r²SCAN run on Sc6Cd5Si [Cmmm] finished: electronic density of states near the Fermi level (within about 0.4 eV) = 0.740 states/eV per atom
r2SCAN+D3(BJ)-ATM run on GaAlBN3 [Cmc21], V_N[0] (site 1 of 3), 24-atom host supercell (remark: doubtful) finished: cell spin magnetic moment = 0.500 μ_B, highest spin magnetic moment among all atomic sites = 0.050 μ_B
LDA run on U3As4 [I-43d], C_i[0], 28-site supercell, μ_As at the As-rich limit (remark: doubtful: it includes the strain energy of another functional's geometry) finished: formation enthalpy = 1.62 eV
DD-r2SCANH run on Ca6S5 [C2/m] finished: calculated largest gap near EF = 2.337 eV, calculated energy of the lowest unoccupied state relative to the highest occupied state = 1.258 eV
HSE run on Mg11YCu [C2/m], Y_Cu[0], 52-atom host supercell finished: electronic density of states near the Fermi level (within about 0.4 eV) = 0.397 states/eV per atom
GGA-PBEsol run on Na4SiCN4 [C2/m] finished: volume = 14.2 Å³/atom
vdW-DF-cx run on MnIr5, slab model of the (010) surface, thickness: approx. 11 Å finished: net magnetization = 0.31 μB per atom
HSE run on Ta3Mo4, (001) film, about 11 Å thick ({100} on the underlying cubic axes), with Nb for the outermost Mo finished: calculated bandgap = 0.00 eV
r²SCAN run on Cu3Au-type PtCu3, Re_Cu, site fraction 1/24 finished: electronic density of states near the Fermi level (within about 0.4 eV) = 0.400 states/eV per atom
r²SCAN run on SnSiGe2 [Pmc21], Nb_Sn (site 2 of 2), site fraction 1/8 finished: lattice parameter a = 4.076 Å, b = 8.287 Å, lattice parameter c = 11.67 Å, average of the 4 shortest interatomic distances from the doping site = 2.529 Å, lattice volume change on a per-atom basis = -0.712 %
GGA-PBEsol run on SnGeSi6 [P3m1], Ga substituting for Ge, 1 in 4 finished: energy of substitution = 0.21 eV
PBEsol+SOC run on Co3Pd, slab model of the (0001) surface, thickness ≈ 8 Å, Cu substituted for the outermost Pd finished: net magnetization = 1.36 μB per atom
r²SCAN run on ThCuAsO [P4/nmm], (100) surface, 7.9 Å film finished: surface energy = 1.39 J/m2
r2SCAN+rVV10 run on V6FeIr [Pm-3], Mn_Fe, site fraction 1/4 finished: energy of substitution = -0.05 eV
HSE run on In3Ga2P5(100) slab [Imm2], slab thickness = 8.0 Å finished: calculated Eg^dir = 1.917 eV
HSE run on MgHgZnS3 [P3m1] finished: calculated largest gap near EF = 1.923 eV, calculated energy of the lowest unoccupied state relative to the highest occupied state = 1.923 eV
AM05 run on 4H-ZnS [P63mc], Te substituting for S (site 1 of 2), 1 in 16 (remark: doubtful: it includes the strain energy of another functional's geometry) finished: energy of substitution = 1.23 eV
r2SCAN+D4 run on SrTl2O2 [R-3m] finished: E_f = -1.65 eV per atom
LDA run on CdSbO2Cl(110) slab [P21/m], slab thickness = 9.9 Å (remark: doubtful: it includes the strain energy of another functional's geometry) finished: surface energy = 0.56 J/m2
r²SCAN run on TiAu2 [I4/mmm] finished: E_f = -0.49 eV per atom
GGA-PBEsol run on MgY2ScC [P4/mmm] finished: electronic density of states near the Fermi level (within about 0.4 eV) = 0.920 states/eV per atom
GGA-PBEsol run on Cd5S2Se3 [I-4m2], (100) surface, 6.3 Å film finished: surface energy = 0.40 J/m2
GGA-PBEsol run on Mn4Co4Si3Ge [Pm] finished: spin polarisation of the electronic states near the Fermi level = -21.63 %, highest spin magnetic moment among all atomic sites = 2.838 μ_B, excess enthalpy over a mechanical mixture of Pnma MnCoSi and Pnma MnCoGe = 2.406 meV atom⁻¹
vdW-DF3-opt2 run on Zn4SSe3 [P-4m2], Cd_Zn (next to 4 Se), site fraction 1/16 finished: calculated largest gap near EF = 1.224 eV, calculated energy of the lowest unoccupied state relative to the highest occupied state = 1.224 eV
r²SCAN run on K2MgCoH6 [P-3], V_H[0], pure-element reservoirs, 30-atom supercell finished: formation enthalpy = 0.43 eV
mBEEF run on SrCaWO5 [P1] (remark: doubtful) finished: hole conductivity effective mass (directional harmonic mean) = 3.086 m_0
PBEsol+SOC run on Ag2MnCr2S6 [C2/m] finished: net magnetization = 0.82 μB per atom
LDA run on YAg2Al2 [P4/nmm] (remark: doubtful: it includes the strain energy of another functional's geometry) finished: E_f = -0.38 eV per atom
GGA-PBEsol run on RhGaSe3, sheet finished: electron affinity (EA) = 4.73 eV
PET-OMAD-S (machine-learned potential) run on hcp Ca(0001) slab [P63/mmc], slab thickness = 16.0 Å finished: surface energy = 0.40 J/m2
r²SCAN run on La2YScO6 [R3] (remark: doubtful) finished: effective mass of electrons = 1.68 m_0
GGA-PBEsol run on Ag2CuIn4 [C2/m] (remark: without LO-TO splitting) finished: ω_max(Γ) = 194 cm⁻¹